splitting of an adsorbed CCCC molecule into 2 C2 adspecies on Al/Ni-terminated NiAl(110) / r²SCAN+rVV10//rev-vdW-DF2 (remark: the same calculation in rev-vdW-DF2 missed its lab check) / activation barrier from the adsorbed reactant: 0.72 eV
gas-phase reaction SiMe2(OMe)2 + NH3 → SiMe(NH2)(OMe)2 + CH4 / ωB97M-V//PBE0-D3(BJ) / reaction enthalpy at 298 K: -65.5 kJ/mol / Gibbs energy of reaction at 298 K and 1 bar: -66 kJ/mol / Gibbs energy of reaction at 500 K and 1 bar: -66 kJ/mol / Gibbs energy of reaction at 700 K and 1 bar: -66 kJ/mol
bare Ru(0001), C atom (in C8H20N2Si; bonded to N and 3 C; C-N 1.51 Å, C-C 1.52 to 1.53 Å) of reacted SiH2(NHtBu)2 (split into C8H21N2Si (on Ru) and H (on Ru)), coverage 0.63 per nm² / PBEsol ΔSCF on r²SCAN+rVV10 geometries (remark: not checked against measurements; other products may be lower) / core-level C 1s binding-energy shift (relative to C bonded to N and 3 C in gaseous SiH2(NHtBu)2, after adding the adsorbate-free surface's work function): -0.29 eV
Ta(NtBu)(NEt2)3 adsorbed on Si(100)-(2×1), with one OH and one H on each dimer, and every OH on the same side of the row, coverage 0.42 per nm², reacted: TaC16H40N4 (with H from the surface, on O) / r²SCAN+rVV10 (remark: not checked against measurements; other products may be lower) / reactive adsorption energy from the gas (negative if exothermic): -2.02 eV
amorphous SiO₂ surface with an OH density of 4.1 nm⁻², etch step (*O)SiF3 + H2O(g) → *OH + SiF3(OH)(g) (H2O breaking the last Si-O back bond; once the site has reacted with 2 HF), bonded neighbors of one Si in the initial state: F (1.57 Å), F (1.57 Å), F (1.57 Å), O (1.59 Å), lateral cell area 1.45 nm² / RPBE//r²SCAN+rVV10 (remark: r2SCAN+rVV10 missed its lab check on barriers; one patch of a glass that a learned potential made; one site of one small amorphous model; the surface is metastable, as it has a lower form) / activation barrier (from the adsorbed state): 1.70 eV / transition-state energy (relative to the separated reactants): 1.23 eV / reverse barrier (from the adsorbed products): 1.36 eV
In₂O₃ in the amorphous phase, O atom (bonded to 4 In; 3.43 Å from the defect) at an O vacancy (charge 0; the missing O was bonded to 3 In; nearest metals In at 1.7 Å, In at 2.1 Å, In at 2.3 Å, In at 3.3 Å and In at 4.0 Å) / r2SCAN (remark: not checked against measurements; a learned potential made the glass; the structure isn't a minimum in HSE06; it may ionize in a larger cell; with the core hole its sign may differ) / initial-state O 1s binding-energy shift (relative to its element's mean in the defect-free film): -0.34 eV / initial-state O 1s binding-energy shift (relative to the same atom without the defect): 0.03 eV
CH₃N(C)CHCN(CH₂)CH₃ + O → CH₃N(C)CHCN(CH)CH₃ + OH reaction with all species adsorbed on Co(0001) / optB88-vdW//rev-vdW-DF2 (remark: not checked against measurements) / reaction energy (each species adsorbed separately): 0.15 eV
180° domain boundary on (112̄0) in wurtzite Al₀.₇₉₂B₀.₂₀₈N, inversion domain boundary of armchair type, one random atomic arrangement on 240 sites, no configurational averaging / r²SCAN+rVV10 / mean bond length of Al (inside a domain): 1.874 Å / mean bond length of B (inside a domain): 1.659 Å / mean bond length of Al (at the wall): 1.870 Å / mean bond length of B (at the wall): 1.629 Å
AlCl₃ adsorbed on Ge(111)-(1×1)-Cl with monolayer Cl termination of the top Ge atoms, non-dissociative adsorption, θ = 0.80 nm⁻² / RPBE-D3//r²SCAN+rVV10 (remark: not checked against measurements; counts from the monomer, though the vapour can be largely dimers) / adsorption energy (negative if bound): -0.26 eV
reaction Mo(Cp)* + H* → Mo* + CpH* on Mo(321) / optB88-vdW//rev-vdW-DF2 (remark: the same calculation in rev-vdW-DF2 missed its lab check; the saddle is only one stage's, and another may be higher; DFT didn't follow the whole path) / activation barrier from the separately adsorbed reactants: 1.60 eV
interstitial H in amorphous In-Ga oxide (In:Ga = 2:1), charge -1, as a hydroxyl whose O is bonded to Ga at 1.87 Å, In at 2.16 Å, with the next O 1.72 Å from H / r2SCAN (remark: a learned potential made the glass; this method's wavenumbers just missed their lab check) / harmonic O-H stretch wavenumber: 3137 cm-1 / O-H bond length: 0.994 Å / Bader charge of H: 0.63 e
gas-phase reaction Cr(CO)6 → Cr(CO)5 + CO / a collision-limit estimate on ωB97M-V//PBE0-D3(BJ) (remark: not checked against measurements) / log10 of an upper bound on the high-pressure rate constant in s⁻¹ (200 °C): 1.1 / log10 of an upper bound on the high-pressure rate constant in s⁻¹ (300 °C): 4.2 / log10 of an upper bound on the high-pressure rate constant in s⁻¹ (400 °C): 6.4
O on S's site in free-standing monolayer SnS (puckered) / HSE06 (remark: such sites, shapes and spins missed their lab check) / net spin moment (charge 0): 0.0 μB / distance from the O atom to its nearest neighbour, Sn (charge 0): 2.10 Å / Bader charge of the O atom (charge 0): -1.34 e / net spin moment (charge -1): 1 μB / distance from the O atom to its nearest neighbour, Sn (charge -1): 2.08 Å / Bader charge of the O atom (charge -1): -1.35 e
two-atom system of uncharged As and W in free space, lowest electronic state found, relative to the separated-atom limit / scalar-relativistic ωB97M-V (remark: not checked against measurements; lacks spin-orbit coupling, which matters here) / interaction energy (1.6 Å apart): 10.00 eV / interaction energy (1.8 Å apart): 1.104 eV / interaction energy (2 Å apart): -2.225 eV / interaction energy (2.2 Å apart): -3.016 eV
first transition state in the aqueous cleavage of the Si-Si bond of Si(OH)3-SiH2OH (a cluster model of silicon) by OH⁻, 3 further explicit waters, etchant at 1 mol/L, associative path; at this point: Si-O forms / ωB97M-V/SMD//B3LYP-D4 / Si-Si Wiberg bond order (bond to the leaving group): 0.86 / intrinsic atomic orbital charge on the central Si: 1.47 e / intrinsic atomic orbital charge on the leaving Si: 0.77 e / Si-O Wiberg bond order (forming bond): 0.20
Si₃Ge (space group P-4m2) with 4.17% of the Si atoms replaced by In (1.5×10²¹ cm⁻³), ordered alloy, periodic array of neutral dopants, site beside 2 Si and 2 Ge, at the undoped r2SCAN lattice, site symmetry mm2, no spin-orbit coupling / HSE06 on r²SCAN geometries (remark: not checked against measurements; another form is close in energy, and other methods may prefer it) / Fermi level below the valence band edge (undoped host with as many holes in jellium): 0.434 eV